DFT results

r2SCAN+U gives YFeGe₂O₇ (space group C2/m) a gap slope with pressure of -4.1 meV/GPa, a computed gap slope with log volume of 0.43 eV, a computed least direct gap slope with log volume of 0.23 eV, a log moment slope with log volume of 0.04 and a hydrostatic bulk modulus of 106 GPa.

HSE06 predicts that Sr₃Ir₂H₁₂ (space group P-3m1) has a computed band gap of 4.77 eV.